{"formula": "hydroxylated α-Al2O3(0001) surface with 15.3 bridging OH groups per nm²", "case": "C atom (bonded to 3 H and Ga; one of 3 alike) of intact adsorbed GaMe3, adsorption density 0.73 nm⁻²", "xc": "r2SCAN ΔSCF on r2SCAN+rVV10 geometries", "remark": "its lab check passed, but had no case like this", "C 1s XPS binding energy referred to the vacuum level of the surface before adsorption and calibrated to a single measured peak [eV]": 288.00}
{"formula": "clean Ru(0001) surface", "case": "reaction Ru(tmm)(CO)3 → Ru(tmm)(CO)2* + CO* (Ru(tmm)(CO)3 = tricarbonyl(trimethylenemethane)ruthenium) at a full inhibitor layer of ethanol (bound by EtOH → C2H5O* + ½ H2; 5.7 per nm²), less one molecule per cell,, at a gas pressure of 10 Pa, in a 1.57 nm² simulation cell", "xc": "transition-state theory on optB88-vdW//r2SCAN+rVV10", "remark": "not checked against measurements; from a constrained structure, not a true saddle; the inhibitors move aside, over an unknown barrier; the rate leaves out the wait in a deeper state, so may be far too fast; the top may be a constrained point on the way into the layer; with estimated vibrations", "log10[k(250 °C)/s⁻¹] for the adsorbed precursor state reacting": 6.1}
{"formula": "amorphous Si3N4 with 4.3 NH2 and 4.3 NH per nm², carrying the product of Ru(dmbd)(CO)3 → Ru(dmbd)(CO)2* + CO", "case": "H2 adsorbed, at a gas pressure of 10 Pa, in a 1.16 nm² simulation cell", "xc": "transition-state theory on r2SCAN+rVV10", "remark": "not checked against measurements; one patch of a glass that a learned potential made; the slab has a lower form", "log₁₀ of the equilibrium fractional surface coverage of the undissociated molecule at 250 °C, reactions excluded": -8.0}
{"formula": "bare NiSi(010), in the setting Pnma, whose b is the shortest axis", "case": "etch step XeF2(g) → 2 F (each on 1 Si) + Xe (on 1 Ni) (XeF2 breaking its Xe-F bond), 1.13 nm² cell", "xc": "rev-vdW-DF2//r2SCAN+rVV10", "remark": "not checked against measurements; the surface is metastable, as it has a lower form", "reaction energy relative to the separated reactants [eV]": -7.47}
{"formula": "gas-phase reaction WO2(OtBu)2 → WO2(OtBu) + OtBu", "xc": "a collision-limit estimate on PBE0-D3(BJ)", "remark": "not checked against measurements", "log10 of an upper bound on the high-pressure rate constant in s⁻¹ at 200 °C": -28.4, "log10 of an upper bound on the high-pressure rate constant in s⁻¹ at 300 °C": -19.8, "log10 of an upper bound on the high-pressure rate constant in s⁻¹ at 400 °C": -13.8}
{"formula": "the gas-phase dissociative ionization e⁻ + W(CO)5(N2) → W(CO)4(N2) + CO⁺ + 2 e⁻", "xc": "B2GP-PLYP-D3(BJ)//ωB97X-D3(BJ)", "remark": "not checked against measurements", "0 K thermochemical limit for the reaction [eV]": 16.03}
{"formula": "second transition state in the aqueous cleavage of the Si-N bond of Si(NH2)2(OH)-NHSiH3 (a cluster model of silicon nitride) by acetic acid", "case": "3 further explicit waters, etchant at 1 mol/L, associative path; at this point: H transfer", "xc": "B3LYP-D4/C-PCM", "internuclear distance of the scissile Si–N bond to the leaving group [Å]": 1.732, "magnitude of the imaginary vibrational frequency [cm⁻¹]": 731}
{"formula": "CHCHC* → CCHC* + H* on Rh(211)", "xc": "rev-vdW-DF2", "breaking C-H bond distance at the TS [Å]": 1.56, "ν_imag of the transition state (magnitude, slab frozen) [cm⁻¹]": 761, "q_Bader(ads) at the TS [e]": -0.60, "ZPE difference between transition state and initial state [eV]": -0.17}
{"formula": "Cl substituting for Ni at the coincidence interface of Pnma NiSi(010) with Ta-terminated WC-type TaN(0001)", "case": "interfacial solute density of one atom per 1.42 nm², 5:19 surface cells in coincidence at 7.4°, TaN side strained by 3.5% and -3%", "xc": "r2SCAN meta-GGA", "remark": "not checked against measurements; an idealized interface, with no sites tried inside the TaN; the host has moments that may be an artifact; the conductor would break within itself first", "fracture-surface segregation energy of a substitutional solute relative to bulk NiSi, solute on the NiSi side (negative if bound) [eV]": -7.13}
{"formula": "Ga1 N1", "case": "O_i, charge 0, Cs symmetry, local vibrational mode: the 2nd highest of 3, in a phonon gap", "xc": "r2SCAN meta-GGA", "remark": "its lab check passed, but had no case like this", "harmonic vibrational frequency [cm⁻¹]": 451, "harmonic vibrational frequency with ¹⁸O substituted for ¹⁶O at the defect O atom [cm⁻¹]": 448, "harmonic wavenumber after ¹⁴N → ¹⁵N isotope substitution at an N site 1.46 Å from the defect O atom [cm⁻¹]": 442}
{"formula": "isolated slab with 6 metal-atom layers built from bulk non-polar Pbcn ZrO2 in the (100) orientation", "case": "planes indexed in a 5.0 × 5.6 × 5.2 Å lattice, strained by +3% along both in-plane axes, bare surfaces", "xc": "HSE06 on r2SCAN+rVV10 geometries", "remark": "not checked against measurements; the Pbcn crystal isn't quite a minimum; the k-mesh can miss a band edge", "energy from the valence band maximum to the vacuum level (average of both surfaces) [eV]": 8.42, "electron affinity referenced to the mean vacuum level of the two surfaces [eV]": 2.76, "computed band gap (counting any surface states) [eV]": 5.66}
{"formula": "added Co atom in a-SiN:H (H content 20 at.%)", "case": "charge +3, Fermi level at the gap centre, ⟨lowest-energy site⟩ averaged over the simulation cells", "xc": "DD-PBE0 on r2SCAN geometries", "remark": "not checked against measurements; the glass is a bond-switching model; charge or spin leaves the guest in some cells; an electronic state is unsure", "E_sol (ref. free Co atom) [eV]": 1.37}
{"formula": "transition structure for the gas-phase conversion of HCl and Si(NH2)4 into NH3 and SiCl(NH2)3", "case": "singlet path, step 2 of 2; second reactant: a molecular model of an amino group; surface modeled: silicon nitride", "xc": "ωB97X-D3(BJ)", "scissile H–Cl bond distance [Å]": 2.16, "Mayer bond index of the H-Cl bond that the reaction cleaves": 0.14, "scissile Si–N bond distance [Å]": 1.90, "Mayer bond index of the Si-N bond that the reaction cleaves": 0.74, "hydrogen–nitrogen distance for the bond that the reaction forms [Å]": 1.03, "H–N Mayer BO (bond made in the reaction)": 0.89}
{"formula": "methylated amorphous SiO2 with 2.8 Si-CH3/nm² and 1.4 OH/nm² (model of SiOCH)", "case": "reaction O-H* + Ru(tmm)(CO)3 → O-Ru(CO)3(tmm·H)* (Ru(tmm)(CO)3 = tricarbonyl(trimethylenemethane)ruthenium) at a full inhibitor layer of octylphosphonic acid (bound by OctPO3H2 + OH* → PC8H18O3* + H2O; 0.7 per nm²), at a gas pressure of 10 Pa, in a 1.45 nm² simulation cell", "xc": "transition-state theory on optB88-vdW//r2SCAN+rVV10", "remark": "not checked against measurements; one patch of a glass that a learned potential made; the product can fall back, so it assumes a further step that takes 1 s; the slab may have a lower form; with estimated vibrations", "log10 of the site-normalized net reaction rate in s⁻¹ at 150 °C, with competing channels neglected": -23.3, "log10 of the site-normalized net reaction rate in s⁻¹ at 250 °C, with competing channels neglected": -21.5, "log10 of the site-normalized net reaction rate in s⁻¹ at 350 °C, with competing channels neglected": -20.3}
{"formula": "rupture of the Nb–N bond of NbO(OH)2-NHNbO(OH)2 (a molecular model of the oxidised surface of niobium nitride) by the OH⁻ anion in water", "case": "hydrolysis in 1 M etchant with 3 extra explicit solvent waters", "xc": "ωB97M-V/SMD//B3LYP-D4", "remark": "this method missed its lab check; includes the metal's uptake of water; the metal may hold too few waters; forms with a further bridge, which can be much lower, were left out", "electronic energy of the pre-reaction complex with respect to the separated reactants [kJ mol⁻¹]": -223.2, "ΔE‡ for Nb–N cleavage relative to separated reactants [kJ mol⁻¹]": -158.9, "electronic energy of the post-reaction complex with respect to the separated reactants [kJ mol⁻¹]": -250.7}
{"formula": "otherwise H-saturated 4H-SiC(11-20)", "case": "reaction SiH2Cl2(g) → SiH2Cl* + Cl* (dissociative adsorption; SiH2Cl goes to the C atom and Cl to the Si atom) at two bonded surface atoms (bare Si and bare C), A = 1.07 nm² per surface cell", "xc": "ωB97M-V//r2SCAN+rVV10", "remark": "not checked against measurements", "adsorption energy of the reactant before it reacts (negative values mean binding) [eV]": -0.54, "reaction energy from separated reactants to product [eV]": -2.65}
{"formula": "bare buckled-dimer Si(100)-p(2×2) surface", "case": "band of the symmetric C-H stretch of CH3 bonded to N (the higher in wavenumber of 2 such; one mode per cell) at the reacting site after the step Hf(NEtMe)4 → Hf(NEtMe)3* + NEtMe*, in-plane cell area of 1.2 nm²", "xc": "DFT (PBEsol)", "remark": "not checked against measurements; the product may have lower forms; rough, from few k-points", "IR band intensity per simulation cell (sum over both field directions parallel to the surface) [km/mol]": 73}
{"formula": "cubic N1 Ta1", "sg": "Fm-3m", "case": "random substitution of nitrogen by hydrogen, c = 12.0/100 per lattice site, or 24% relative to N sites only", "xc": "r2SCAN on PBEsol geometries", "remark": "the perfect host distorts too", "rough proportion of the projected density of states (PDOS) at the Fermi energy due to tantalum [%]": 90, "rough proportion of the projected density of states (PDOS) at the Fermi energy due to nitrogen [%]": 10, "rough proportion of the projected density of states (PDOS) at the Fermi energy due to hydrogen [%]": 0.0}
{"formula": "amorphous oxide with a metal composition of In:Ga:Zn = 3:1:2", "case": "O atom (bonded to 1 In, 1 Ga and 1 Zn; 3.53 Å from the defect) at an O vacancy (charge +2; the missing O was bonded to 2 In and 1 Ga; nearest metals In at 2.2 Å, In at 2.5 Å, Ga at 3.0 Å, Ga at 3.1 Å and In at 3.3 Å)", "xc": "r2SCAN meta-GGA", "remark": "such values missed their lab check; a learned potential made the glass; includes a lasting rearrangement of the glass", "¹⁷O NMR quadrupolar coupling parameter C_Q [MHz]": 4.42, "EFG asymmetry parameter η": 0.43}
{"formula": "monoclinic Ga1 In1 O4 Zn1", "sg": "P2/m", "case": "Os_Ga, Ga and Zn ordered in rows, charge +3, spin 1, about Cs symmetry, nucleus: O with 1 Os at 1.76 Å and 2 Zn at 2.15 Å, 1.76 Å from the atom with the most spin", "xc": "DD-PBE0 on HSE06 geometries", "isotropic ¹⁷O hyperfine constant A_iso [MHz]": -7.13, "anisotropic ¹⁷O hyperfine coupling constant b (A∥ = a + 2b) [MHz]": -15.1, "CQ(¹⁷O) [MHz]": 6.27, "net unpaired spin inside the atomic Voronoi polyhedron [electrons]": 0.155}
{"formula": "TiO2 anatase", "case": "(001) film strained 50% of the way to the lattice of SrVO3, space group I41/amd, the ideal anatase cell's axes a ≤ b", "xc": "r2SCAN+rVV10", "remark": "this method missed its lab check; r2SCAN+rVV10 missed a lab check of how strain shifts anatase's soft mode", "soft-mode frequency ωs in the a direction [cm⁻¹]": 226, "soft-mode frequency along the b axis [cm⁻¹]": 226, "soft phonon frequency for polarization along c [cm⁻¹]": 344, "fractional soft-mode contribution to ε_ion along a": 0.87, "Δε_soft/ε_ion along b": 0.87, "soft-mode dielectric strength normalised to the sum over all polar phonons (E ∥ c)": 1}
{"formula": "lone Ni atom on a substrate-free pristine InSe single layer", "case": "at the relaxed adatom position", "xc": "r2SCAN+rVV10", "net Bader charge of Ni [e]": 0.05, "μ_Ni (Hirshfeld) [Bohr magnetons]": 0.00, "total spin moment of the cell [Bohr magnetons]": 0, "minimum Ni–Se separation [Å]": 2.38, "minimum Ni–In separation [Å]": 2.57}
{"formula": "one Pd atom on free-standing pristine graphene, at 4% biaxial tension", "xc": "rev-vdW-DF2 on r2SCAN+rVV10 geometries", "remark": "the same calculation in r2SCAN+rVV10 missed its lab check", "depth of the deepest binding site below the free-atom energy (positive if bound) [eV]": 1.55, "energy at the penetration transition state, referenced to the free atom [eV]": 7.59}
{"formula": "reaction AlH3(N(CH3)3)* → AlH3* + N(CH3)3* on Ir(111) precovered with 11.6 Al per nm²", "case": "in-plane cell area 1.03 nm²", "xc": "RPBE//rev-vdW-DF2", "remark": "the barrier may be too high, as the path starts above the reactants' lowest state; the saddle has no imaginary mode on a rigid slab; the search may have missed a lower arrangement of the layer", "ETS relative to the gas-phase reactant [eV]": -0.13}
{"formula": "gas-phase electron-impact dissociative ionization e + CH3I → CH3⁺ + I + 2e", "xc": "B2GP-PLYP-D3(BJ)//ωB97X-D3(BJ)", "remark": "this method's mean absolute error is over its lab check's limit", "0 K thermochemical limit for the reaction [eV]": 12.05}
{"formula": "reaction CH3CH(CH3)OH(g) → 1/2 C(s) + 1/2 CO2(g) + 2 CH4(g)", "xc": "RPBE//rev-vdW-DF2", "remark": "not checked against measurements", "ΔE_rxn (electronic) [eV]": -0.94, "free energy change of the reaction at 200 °C, 1 bar of each gas [eV]": -1.99, "free energy change of the reaction at 300 °C, 1 bar of each gas [eV]": -2.18, "free energy change of the reaction at 400 °C, 1 bar of each gas [eV]": -2.36}
{"formula": "amorphous oxide with a metal composition of In:Ga:Zn = 4:2:3", "case": "O atom (bonded to 1 In, 1 Ga and 1 Zn at 1.83 to 2.18 Å), quenched, defect-free, sample ID 3", "xc": "r2SCAN meta-GGA", "remark": "such values missed their lab check; a learned potential made the glass", "¹⁷O NMR quadrupolar coupling parameter C_Q [MHz]": 3.46, "EFG asymmetry parameter η": 0.29}
{"formula": "solution-phase reaction HF + Al(OH)2(NHAl(OH)2(H2O))(H2O) → Al(OH)2(NH2)(H2O) + AlF(OH)2(H2O) (H2O solvent)", "case": "1 M undissociated species in pure water, implicit solvent only", "xc": "r2SCAN-D4/SMD//B3LYP-D4", "remark": "checked against only a few measurements; the continuum hydrates HF too weakly", "reaction Gibbs energy ΔrG at 25 °C [kJ mol⁻¹]": -89.3}
{"formula": "asymmetric 33.6° grain boundary (-2 -13 5)/(-3 -3 2) (Σ33) in CsCl-type NiAl", "xc": "DFT (PBEsol)", "remark": "not checked against measurements", "grain boundary energy [J/m²]": 1.21}
{"formula": "AlN:La (layered hexagonal, planarity enforced, 8.33% of all cation sites, alternate (0001) planes doped)", "case": "fully relaxed Al44La4N48 supercell", "xc": "DFT-LDA", "remark": "not checked against measurements", "ΔE relative to wurtzite [meV per formula unit]": 276.4}
{"formula": "interstitial Cl in amorphous In-Zn oxide (In:Zn = 1:1)", "case": "at a site where it rests at charge -1 as a chloride ion, with Cl bonded to Zn at 2.33 Å, Zn at 2.61 Å, Zn at 2.72 Å, Fermi level at the conduction band minimum, against ½Cl2", "xc": "HISS", "remark": "a learned potential made the glass; not checked against measurements; one site in one model", "formation energy in charge state -1 [eV]": -0.87}
{"formula": "gaseous InCl2(OMe)", "case": "name: dichloro(methoxo)indium", "xc": "CCSD(T)//ωB97X-D3(BJ)", "remark": "not checked against measurements", "vertical ionization energy [eV]": 10.54, "adiabatic ionization energy [eV]": 9.71, "electron affinity at the fixed neutral geometry [eV]": 0.84, "EA (adiabatic) [eV]": 2.10, "VDE (anion) [eV]": 3.36}